## clean Mo(110), ordered monolayer of the carboxylic acid C19H38O2 (R-COOH → RCOO* + ½ H2, R = octadecyl)
BEEF-vdW on rev-vdW-DF2 geometries results
remark: not checked against measurements; a small difference, which magnifies errors; at one density or more, a carboxylate has bent over, and binds through its carbon too
reaction energy per added molecule (on going from 3.58 to 4.09 per nm², negative if favourable): -1.4 eV
reaction energy per added molecule (on going from 4.09 to 4.77 per nm², negative if favourable): -2.4 eV

## Al-terminated Os2Al3-type Os2Al3(001) with a flat, clean surface, cut with its top layer 1.26 Å above the next (Os) layer, primitive surface cell
r²SCAN + Boltzmann transport results
remark: this method missed its lab check on pure metals
diffuseness 1 - p of electron scattering (share of drift momentum lost, 0 if specular): 0.006
added resistivity times thickness per surface of a thick film: 0.07 μΩ cm nm
diffuseness 1 - p of electron scattering (share of drift momentum lost, 0 if specular) (before relaxation): 0.002
added resistivity times thickness per surface of a thick film (if it were fully diffuse): 11.16 μΩ cm nm

## bare RuAl (110) substrate, surface Ru atom (bonded to 6 Al and 4 Ru, and to 2 Cl of the adsorbate; 0.1 Å above the adsorbate-free surface's top heavy atom) beside reacted PCl3 (split into P (on Al and Ru) and 3 × Cl (on Al and Ru)), coverage 1.00 per nm²
PBEsol ΔSCF on r²SCAN+rVV10 geometries results
remark: its lab check passed, but had no case like this; its calibration, in a metal, may not carry over; other products may be lower
core-level Ru 3d5/2 binding energy (from the Fermi level, calibrated to one measured line): 278.77 eV

## low-density a-InGaZnO4 (ρ = 5.53 g/cm³), O atom (bonded to 2 Ga; 2.83 Å from the defect) at interstitial H (charge -1; as H on metal; nearest metals Ga at 1.5 Å, Ga at 2.5 Å, Ga at 2.6 Å, Zn at 3.2 Å and Ga at 3.4 Å)
r2SCAN results
remark: such values missed their lab check; a learned potential made the glass; usually not the lowest form at this charge; includes a lasting rearrangement of the glass
quadrupole coupling C_Q of ¹⁷O: -6.71 MHz
field-gradient asymmetry η: 0.37

## monoclinic HfO2 (P21/c), N on O's site next to interstitial H, charge -1, spin 1/2, on the O site with 3 Hf at a mean 2.08 Å, about C1 symmetry, nucleus: O with 4 Hf at 2.11 to 2.26 Å, 2.2 Å from the atom with the most spin
DD-PBE0 on HSE06 geometries results
remark: this charge is never the stable one
isotropic ¹⁷O hyperfine coupling a: -1.08 MHz
axial ¹⁷O hyperfine coupling b (A∥ = a + 2b): -5.88 MHz
quadrupole coupling eQVzz/h of ¹⁷O: -0.39 MHz
net spin on the atom (in its Voronoi cell): 0.080 electrons

## the aqueous cleavage of the Ge-Ge bond of Ge(GeH3)(OH)2-GeH3 (a cluster model of germanium) by water (helped by ethylenediamine), 3 further explicit waters, etchant at 1 mol/L, associative path
ωB97M-V/SMD//B3LYP-D4 results
remark: this method missed its lab check; in ωB97M-V/SMD it lies below a neighboring minimum, so is no barrier from that side
Gibbs energy of the first transition state relative to the separated reactants (Ge-O forms and H transfer, 25 °C): 48.9 kJ/mol

## monoclinic zirconia (P21/c, no. 14), substitutional Mg on the Zr site adjacent to H in an interstitial position (Mg_Zr–H_i), charge -1, atom: O with 3 Zr at 2.10 to 2.24 Å and 1 Mg at 2.14 Å, 2.1 Å from the defect
HSE06 ΔSCF on r²SCAN geometries results
remark: such values missed their lab check
core-level O 1s binding-energy shift (relative to the same site in the perfect crystal): -0.61 eV
core-level O 1s binding-energy shift (relative to the mean over O's sites in the perfect crystal): -0.36 eV

## gaseous CF3OO, name: trifluoromethylperoxyl radical
ωB97M-V//ωB97X-D3(BJ) results
change in the cation's energy on relaxing from the neutral's geometry (the cation is in loosely held pieces): -1.67 eV
change in the anion's energy on relaxing from the neutral's geometry: -0.79 eV

## I_Rh in the first atomic plane of stepped Rh(211), I relaxes off the site
BEEF-vdW on rescaled rev-vdW-DF2 geometries results
remark: the same calculation in rev-vdW-DF2 missed its lab check on pure metals
substitution energy (I taken from gaseous HI minus ½ H2, Rh returned to solid Rh): -1.86 eV
segregation energy (from the like site 4.5 Å deep, negative if this site is favored): -4.22 eV

## (32-52) twin boundary in Mg-type Zr
r2SCAN results
remark: not checked against measurements; r2SCAN puts another bulk phase lower; a lower structure may exist; the work of separation may be too high; may not be converged; may depend on the cell's size
work of separation: 3.05 J/m²

## amorphous Al2O3 with 7.2×10¹⁴ OH/cm², reaction tBuCOOH → O2CtBu* + H* (by O-H scission; tBuCOOH = pivalic acid), 1.11 nm² cell
ωB97M-V//r²SCAN+rVV10 results
remark: r2SCAN+rVV10 missed its lab check on barriers; includes a surface proton's move; one patch of a glass that a learned potential made; the slab has a lower form
activation barrier (from the adsorbed state): 0.37 eV

## appearance of Cl⁺ from gaseous BCl2(AsH3) under electron impact (co-products: BCl(AsH3) + 2 e⁻)
r²SCAN-D4//ωB97X-D3(BJ) results
remark: not checked against measurements; a ligand is only loosely held, with no true bond
thermochemical threshold energy at 0 K: 17.31 eV

## clean W(110), tetrakis(dimethylamido)hafnium adsorbed on a full inhibitor layer of CF3COOH (bound by CF3COOH → C2OF3* + O* + ½ H2; 3.4 per nm²), less one molecule per cell,, 1.48 nm² cell
transition-state theory on r²SCAN+rVV10 results
remark: not checked against measurements; the adsorbed precursor is ionized, so this holds only at about one per cell; with estimated vibrations
Arrhenius activation energy of molecular desorption (250 °C): 1.34 eV
log10 of the prefactor of molecular desorption in s⁻¹ (250 °C): 19.1
log10 of the rate constant of molecular desorption in s⁻¹ (150 °C): 3.1
log10 of the rate constant of molecular desorption in s⁻¹ (250 °C): 6.2
log10 of the rate constant of molecular desorption in s⁻¹ (350 °C): 8.2

## AlN(10-10), with one NH2 on each top Al and one H on each top N, C atom (in C3H9AlNO; bonded to 3 H and C; one of 2 alike) of the adsorbed product of the step N-AlMe(OiPr)* + NH3 → N-Al(NH2)(OiPr)* + CH4 (earlier: AlMe2(OiPr) monomer binds at N-H and loses Me as CH4), coverage 1.08 per nm²
PBEsol ΔSCF on r²SCAN+rVV10 geometries results
remark: not checked against measurements; the product may have lower forms
core-level C 1s binding-energy shift (relative to C bonded to 3 H and C in gaseous AlMe2(OiPr)): -1.01 eV

## Br-substituted SnO2 (P42/mnm, O-site dopant fraction x = 3.12%, N_Br = 1.7×10²¹ cm⁻³), periodic array of neutral dopants, at the undoped r2SCAN lattice, site symmetry m, no spin-orbit coupling
LAK on r²SCAN geometries results
remark: the same calculation in HSE06 missed its lab check; another form is close in energy, and other methods may prefer it
optical effective mass along c (undoped host with as many electrons in rigid bands): 0.397 m_e
optical effective mass perpendicular to c (undoped host with as many electrons in rigid bands): 0.489 m_e

## H/Ru(0001) (1 ML, fcc hollow), C atom (in C2H5O; bonded to 3 H and C) of reacted MeCHO (turned into C2H5O (with H from the slab, on Ru)), coverage 0.99 per nm²
RPBE ΔSCF on r²SCAN+rVV10 geometries results
remark: other products may be lower; the hole is probably overscreened in this small cell
core-level C 1s binding energy (from the Fermi level, calibrated to one measured line): 284.96 eV

## splitting of adsorbed CH3CC into adsorbed CH2CC and one hydrogen adatom on the silicon-terminated (10-11) plane of hexagonal MoSi2
rev-vdW-DF2 results
remark: this method missed its lab check
activation barrier from the adsorbed reactant: 1.43 eV

## wurtzite gallium nitride, substitutional Ni on the Ga site (Ni_Ga), net spin 3 μB at charge 0 and 2 μB at charge -1
HISS results
remark: this method missed its lab check
transition level above valence band (0/-1): 1.67 eV
transition level below conduction band (0/-1): 2.39 eV

## cadmium telluride (CdTe) (F-43m, no. 216), extrinsic-type stacking fault on the (111) plane, repeated every 49 Å
TASK on r²SCAN geometries results
remark: not checked against measurements
theoretical band gap without the fault: 1.985 eV

## gaseous GeBr3I⁻, doublet, anion of: tribromoiodogermane
ωB97X-D3(BJ) results
highest Hirshfeld spin population on one Br atom: 0.21
Hirshfeld spin population on the I atom: 0.35

## diamond (space group Fd-3m) doped with 1.56 at.% substitutional boron on carbon sites (2.8×10²¹ atoms/cm³), periodic array of neutral dopants, at the undoped r2SCAN lattice, no spin-orbit coupling
TASK on r²SCAN geometries results
remark: not checked against measurements
number of free holes per dopant: 1

## the gas-phase dissociative electron attachment e⁻ + Ta(NtBu)(OH)2 → Ta(OH)2⁻ + NtBu
PBE0-D3(BJ)//ωB97X-D3(BJ) results
remark: not checked against measurements
thermochemical threshold energy at 0 K: 5.30 eV

## SrTiO3 crystallized in a perovskite lattice, (111) film clamped to the lattice of SrMoO3, space group Cc, pseudocubic axes a ≤ b ≤ c, single domain at 0 K and fixed strain
r²SCAN+rVV10 with PBEsol's Born charges and ε∞ results
remark: this method missed its lab check; functionals disagree over twofold along one direction; functionals give different space groups; the cell is polar, so this may be a frozen ferroelectric's response; omits the quantum motion that keeps real SrTiO3 non-polar
mean static permittivity: 167
static permittivity normal to the film: 120
static permittivity along a: 102
static permittivity along b: 189
static permittivity along c: 209

## conversion of (acac)Al(CH3CH(CH2)CH3)2* to (acac)Al(CH3CH(CH2)CH3)* plus CH3CH(CH2)CH3* on RhAl(110) terminated by both Al and Rh atoms, acac: acetylacetonate
harmonic transition-state theory on RPBE//rev-vdW-DF2 results
remark: only an estimate, as no saddle converged
log10 of the backward rate constant in s⁻¹ (300 °C, per site at unit coverages): 1.3
log10 of the reaction probability per collision from the gas (300 °C): -23.5

## HfZrO4 (P-1), interstitial N, an ordered alloy
HSE06 results
remark: a lower state may be missing; the guest may have taken a host atom's site; a further charge may be stable; this method missed its lab check
lowest stable charge: -3 e

## α-quartz silica, F in an interstitial position adjacent to F in an interstitial position (F_i–F_i), charge -1, spin 1/2, about C1 symmetry, nucleus: Si with 4 O at 1.60 to 1.66 Å, 1.66 Å from the atom with the most spin
HSE06 results
remark: this charge is never the stable one; HSE06, which gave the structure, may spread the hole too far
net spin on the atom (in its Voronoi cell): 0.000 electrons
net s spin on the atom (in its PAW sphere): -0.002 electrons
net p spin on the atom (in its PAW sphere): -0.004 electrons
net d spin on the atom (in its PAW sphere): 0.003 electrons

## the gas-phase reaction Hf(CH2Ph)(NMe2)3 → Hf(NMe2)3 + CH2Ph
a collision-limit estimate on PBE0-D3(BJ) results
remark: not checked against measurements
log10 of an upper bound on the high-pressure rate constant in s⁻¹ (200 °C): -11.9
log10 of an upper bound on the high-pressure rate constant in s⁻¹ (300 °C): -6.3
log10 of an upper bound on the high-pressure rate constant in s⁻¹ (400 °C): -2.3

## gas-phase reaction YBr2 → YBr + Br
a collision-limit estimate on ωB97M-V//PBE0-D3(BJ) results
remark: not checked against measurements
log10 of an upper bound on the high-pressure rate constant in s⁻¹ (200 °C): -29.5
log10 of an upper bound on the high-pressure rate constant in s⁻¹ (300 °C): -21.7
log10 of an upper bound on the high-pressure rate constant in s⁻¹ (400 °C): -16.3

## the aqueous cleavage of the Ga-O bond of Ga(OH)F(H2O)-OGa(OH)2(H2O) (a cluster model of Ga2O3) by HF2⁻, 3 further explicit waters, etchant at 1 mol/L, a path on which the metal first binds the new group
ωB97M-V/SMD//B3LYP-D4 results
remark: this method missed its lab check; includes the metal's uptake of water; the metal may hold too few waters; forms with a further bridge, which can be much lower, were left out
electronic energy of the reactant complex relative to the separated reactants: -81.3 kJ/mol
electronic energy of the first transition state relative to the separated reactants (Ga-F forms): -73.0 kJ/mol
electronic energy of the first intermediate relative to the separated reactants (with the bond whole and a new group other than water on the metal): -133.6 kJ/mol
electronic energy of the second transition state relative to the separated reactants (Ga-F forms): -101.1 kJ/mol
electronic energy of the second intermediate relative to the separated reactants (with the bond whole and a new group other than water on the metal): -145.4 kJ/mol
electronic energy of the third transition state relative to the separated reactants (Ga-O breaks): -110.1 kJ/mol

## bare Cu(111), HfI4 adsorbed on a full inhibitor layer of acetylacetone (enol) (bound by Hacac → C5H7O2* + ½ H2; 2.7 per nm²), 1.48 nm² cell
optB88-vdW//r²SCAN+rVV10 results
remark: not checked against measurements; it binds more strongly between the inhibitors
molecular adsorption energy (negative if bound): -0.64 eV

## O vacancy holding one H in amorphous Ga-Zn oxide (Ga:Zn = 1:5)
HSE06 (relaxed in HSE06) results
remark: a learned potential made the glass; not checked against measurements
standard deviation over sites of the reaction energy per H of filling the vacancy from H2 gas (charge 0 when empty and +1 when filled, Fermi level at the conduction band minimum): 0.28 eV
standard deviation over sites of the reaction energy per H of filling the vacancy from H2 gas (charge +2 when empty and +1 when filled, Fermi level at the conduction band minimum): 0.51 eV

## an O vacancy in amorphous In-Ga-Zn oxide (In:Ga:Zn = 5:1:6), 162-atom sample no. 1
r2SCAN results
remark: a learned potential made the glass; not checked against measurements; the RPA puts such levels lower in energy
transition level below conduction band (+2/0, between each charge's most stable site): -0.66 eV